## the gas-phase abstraction Ta(CH3)3Cl2 + GeH3 → Ta(CH3)3Cl + GeH3Cl
ωB97X-D3(BJ) results
first reactant's reacting Ta–Cl bond length: 2.33 angstrom
BO_Mayer(Ta–Cl) of the reacting bond in reactant 1: 1.11
q(Ta) (Hirshfeld, reactant 1): 0.68 e